An In atom (bonded to 4 O and 1 H; to 5 O without the defect; 1.92 Å from the defect) at an O vacancy holding one H (charge -1; as H on metal; the missing O was bonded to 3 In and 1 Ga; nearest metals Zn at 1.4 Å, In at 1.8 Å, In at 2.3 Å, Ga at 3.0 Å and Ga at 3.5 Å) in amorphous InGaZnO4 of low density (5.53 g/cm³) was studied in HSE06 on r2SCAN geometries (remark: such values missed their lab check, which had only other elements; a learned potential made the glass; metals trap two of the electrons, and in HSE06 such forms are almost never as stable as charge +1; includes a lasting rearrangement of the glass; the sign means little, as η is near 1), where its nuclear quadrupole interaction constant C_Q(¹¹⁵In) equals 248 MHz.